| crystal | space group | case | theory | remark | result |
|---|---|---|---|---|---|
| ordered W0.5Mo0.5TeSe | P-6m2 | W-site Nb (NbW) | DD-RSH-CAM | - | (0/-) defect level above the top of the valence band 0.07 eV; (0/-) defect level below the bottom of the conduction band 0.97 eV |
| rutile SnO2 | P42/mnm | N on O's site | HSE06 | further charges may be stable | (0/-) defect level above the top of the valence band 2.50 eV; (0/-) defect level below the bottom of the conduction band 0.34 eV |
| TaW | Cm | (001) facet, W termination above Ta and W | r2SCAN | - | workfunction 4.03 eV |
| barium zirconium oxide (BaZrO3) | Imma | (001) facet, a half layer of O termination above BaZrO, from the bulk band edges | r2SCAN | - | CBM depth below vacuum 2.56 eV |
| Ba3Pt | Cmmm | - | r²SCAN+rVV10 | - | energy cost of exfoliation per unit area (ΔE_exf) 30.7 meV Å⁻²; exfoliation energy E_exf 221 meV atom⁻¹; exfoliation energy E_exf referenced to a more stable stacking sequence 35.6 meV Å⁻²; monolayer density of states at the Fermi level 0.92 per eV per atom; Φ_monolayer 2.32 eV |
| NbSbF10 | P-1 | (01-4) surface, ending in 4 F (out of 7 F) over 3 F (out of 7 F) and Nb2Sb2F6 | r²SCAN+rVV10 | - | occupied surface-state energy relative to the VBM 0.54 eV; unoccupied surface-state depth (E_c − E_ss) 0.36 eV; mean in-plane tensile surface stress 0.0 N/m |
| anatase TiO2 | I41/amd | Cl on O's site | HSE06 | - | (+/0) defect level below the bottom of the conduction band 0.00 eV |
| α-aluminium oxide | - | F–H complex (F(O)–H(i)) | HSE06 | a lower state of F_O–H_i(+3) may be missing | (3+/2+) defect level above the top of the valence band 0.12 eV; (3+/2+) defect level below the bottom of the conduction band 7.99 eV |